Simulation summary

Task: estimate the HSE06 result for hexagonal Ti3Sn.
Answer: density of states within about 0.4 eV of the Fermi energy 0.783 states/eV per atom

Q: What does PET-OMat-S (machine-learned potential) give for the (10-10) surface of LuAuIn (P-62m) (6.7 Å film)?
A: The E_surf is 1.09 J/m2.